Calculated properties

hexagonal LaNb3O6 [P-62m], temperature: 300 / Boltzmann equation in PET-MAD, on a structure that the potential relaxed and DFT didn't / mean lattice thermal conductivity at 300 K by the Boltzmann equation in a learned potential: 25.14 W/(m K) / lattice thermal conductivity in its best direction at 300 K by the Boltzmann equation in a learned potential: 31.74 W/(m K) / lattice thermal conductivity in its worst direction at 300 K by the Boltzmann equation in a learned potential: 11.93 W/(m K) / ratio of the best direction's lattice thermal conductivity to the worst's at 300 K by the Boltzmann equation in a learned potential: 2.66 / mean lattice thermal conductivity with one isotope of each element at 300 K by the Boltzmann equation in a learned potential: 25.17 W/(m K) / mean width of the phonons, as a share of their frequency, at 300 K by the Boltzmann equation in a learned potential: 0.49 %
cubic HfCuAl [F-43m], temperature: 300 / Boltzmann equation in PET-MAD, on a structure that the potential relaxed and DFT didn't / mean lattice thermal conductivity at 300 K by the Boltzmann equation in a learned potential: 16.61 W/(m K) / lattice thermal conductivity in its best direction at 300 K by the Boltzmann equation in a learned potential: 16.61 W/(m K) / lattice thermal conductivity in its worst direction at 300 K by the Boltzmann equation in a learned potential: 16.61 W/(m K) / ratio of the best direction's lattice thermal conductivity to the worst's at 300 K by the Boltzmann equation in a learned potential: 1.00 / mean lattice thermal conductivity with one isotope of each element at 300 K by the Boltzmann equation in a learned potential: 17.28 W/(m K) / mean width of the phonons, as a share of their frequency, at 300 K by the Boltzmann equation in a learned potential: 1.04 %
chalcopyrite MgSiN2 [I-42d], temperature: 300 / Boltzmann equation in PET-MAD, on a structure that the potential relaxed and DFT didn't / mean lattice thermal conductivity at 300 K by the Boltzmann equation in a learned potential: 54.99 W/(m K) / lattice thermal conductivity in its best direction at 300 K by the Boltzmann equation in a learned potential: 56.56 W/(m K) / lattice thermal conductivity in its worst direction at 300 K by the Boltzmann equation in a learned potential: 51.85 W/(m K) / ratio of the best direction's lattice thermal conductivity to the worst's at 300 K by the Boltzmann equation in a learned potential: 1.09 / mean lattice thermal conductivity with one isotope of each element at 300 K by the Boltzmann equation in a learned potential: 58.58 W/(m K) / mean width of the phonons, as a share of their frequency, at 300 K by the Boltzmann equation in a learned potential: 0.39 %; vs experiment: MgSiN2 (Pna21): thermal conductivity 23 W/(m K) (ceramic, 300 K)
AcTaO4 [P21/c], temperature: 300 / Boltzmann equation in PET-MAD, on a structure that the potential relaxed and DFT didn't / mean lattice thermal conductivity at 300 K by the Boltzmann equation in a learned potential: 2.50 W/(m K) / lattice thermal conductivity in its best direction at 300 K by the Boltzmann equation in a learned potential: 3.34 W/(m K) / lattice thermal conductivity in its worst direction at 300 K by the Boltzmann equation in a learned potential: 1.82 W/(m K) / ratio of the best direction's lattice thermal conductivity to the worst's at 300 K by the Boltzmann equation in a learned potential: 1.83 / mean lattice thermal conductivity with one isotope of each element at 300 K by the Boltzmann equation in a learned potential: 2.50 W/(m K) / mean width of the phonons, as a share of their frequency, at 300 K by the Boltzmann equation in a learned potential: 3.02 %